Computed values

At the r2SCAN+rVV10 level, RhAg4 (I4/m) (under uniaxial strain of +2.4% in the [001] direction) shows a DOS near EF (about ±0.2 eV) of 0.430 states/eV per atom.
According to hybrid DFT (HSE06), ZrMoSe3Te (P3m1) (4 GPa) has a DOS near EF (about ±0.2 eV) of 0.306 states/eV per atom.
According to TM, ScAuC2 (Amm2) has a DOS near EF (about ±0.2 eV) of 0.365 states/eV per atom and a mean carrier speed at the Fermi energy of 4.134 10⁵ m/s.
According to MS2, NbPdGe (P63mc) has a DOS near EF (about ±0.2 eV) of 0.627 states/eV per atom.
At the hybrid DFT (HSE06) level, Ni4N (Pm-3m) (+2.4% biaxial strain in the (001) plane) (remark: doubtful: the cells may be in different spin or electronic states, so their differences needn't come from the stated change) shows a DOS near EF (about ±0.2 eV) of 0.127 states/eV per atom, a spin polarisation in the vicinity of the Fermi level of 20.13 %, a largest local spin magnetic moment μ_spin of 1.200 Bohr magnetons and an energy relative to the unstrained structure of -105.8 meV/atom.
According to SCAN, Ba2TiMnSe6 (P-3m1) ((0001) in-plane biaxial strain of +2.25%) (remark: not the ground state) has a DOS near EF (about ±0.2 eV) of 0.176 states/eV per atom, a spin polarisation in the vicinity of the Fermi level of 20.49 % and a largest local spin magnetic moment μ_spin of 3.243 Bohr magnetons.
At the DFT (LDA) level, Zr4N (Cmmm) shows a DOS near EF (about ±0.2 eV) of 0.755 states/eV per atom.
According to DFT (PBEsol), YTiAl4 (F-43m) has a DOS near EF (about ±0.2 eV) of 0.484 states/eV per atom, a VRH shear modulus G of 72.18 GPa, a Young's modulus (Voigt–Reuss–Hill average) of 173.9 GPa, a C11 of 204.5 GPa, a C12 of 44.89 GPa and a C44 of 67.49 GPa.
According to LDA+SOC, MgTiRuIr (F-43m) has a DOS near EF (about ±0.2 eV) of 0.728 states/eV per atom and a mean carrier speed at the Fermi energy of 4.101 10⁵ m/s.
According to hybrid DFT (HSE06), Hf2GaC (R-3m) (lattice parameters set to Ti2GaC values) has a DOS near EF (about ±0.2 eV) of 0.253 states/eV per atom and a mean carrier speed at the Fermi energy of 6.122 10⁵ m/s.
According to DFT (LDA), ScZrZn2 (Amm2) has a DOS near EF (about ±0.2 eV) of 0.982 states/eV per atom and a mean carrier speed at the Fermi energy of 2.323 10⁵ m/s.
At the rVV10 level, LuHCl (R-3m) shows a DOS near EF (about ±0.2 eV) of 0.150 states/eV per atom.
According to mBEEF, Lu3SeP2 (Immm) has a DOS near EF (about ±0.2 eV) of 0.228 states/eV per atom.
At the DFT (r2SCAN) level, Hf2TiSe3Te3 (P3m1) shows a DOS near EF (about ±0.2 eV) of 0.215 states/eV per atom.
At the OFR2 level, MgFeF6 (R-3) ((0001) in-plane biaxial strain of +1.6%) shows a DOS near EF (about ±0.2 eV) of 0.588 states/eV per atom, a spin polarisation in the vicinity of the Fermi level of 100 % and a largest local spin magnetic moment μ_spin of 3.288 Bohr magnetons.
At the r2SCAN+SOC level, ZrCu3S4 (P-43m) (lattice parameters set to TiCu3S4 values) (remark: doubtful: the average over energy may be far from the value at the Fermi level itself, and can even change the other way) shows a DOS near EF (about ±0.2 eV) of 0.935 states/eV per atom.